Simulation summary

Calculations on MgO(100) (initially clean) + 5.7 HBr(ads) per nm² (A = 1.41 nm² per surface cell) with HSE06//r2SCAN+rVV10 (remark: a rebuilt layer, which a real surface needn't reach) yield a modification-induced vacuum level shift, measured against the potential deep inside the slab of 2.86 eV.
With rev-vdW-DF2, we obtain for the reaction Ir(acac)3* + O* → Ir(CH3C(O)CC(CH3)O)(acac)2* + OH* on Ir(211) (acac: acetylacetonate) a d(C–H) at the transition state for the bond being cleaved of 1.44 angstrom, a length of the forming H-O bond in the transition state of 1.17 angstrom, an imaginary frequency of the transition state (magnitude, rigid slab) of 1127 1/cm, a net QTAIM charge on the adsorbate in the transition state of -0.56 e and a ZPE difference between transition state and initial state of -0.15 eV.
Calculations on an O atom (bonded to H and C, and to Al of the surface) of intact adsorbed EtOH on bare NiAl(110) (coverage 1.08 per nm²) with r2SCAN ΔSCF on r2SCAN+rVV10 geometries (remark: not checked against measurements) yield a core-level O 1s binding-energy shift (relative to O bonded to H and C in gaseous EtOH, after adding the adsorbate-free surface's work function) of -0.03 eV, an initial-state part of the O 1s shift (relative to O bonded to H and C in gaseous EtOH, after adding the adsorbate-free surface's work function) of 2.95 eV and a final-state (screening) part of the O 1s shift (relative to O bonded to H and C in gaseous EtOH, after adding the adsorbate-free surface's work function) of -2.98 eV.
Calculations on the Nᵢ–Si_Hf complex in monoclinic HfO₂ (charge +2, C1 symmetry, local vibrational mode: the 3rd highest of 4, mainly a stretch of O-Si) with r2SCAN (remark: its lab check passed, but had no case like this) yield a ²⁸Si→³⁰Si isotope shift of the harmonic frequency for the defect's Si atom of -8.5 1/cm and a harmonic wavenumber shift Δν for ¹⁸O-for-¹⁶O substitution at one oxygen atom 1.64 Å from the defect's silicon of -33.2 1/cm.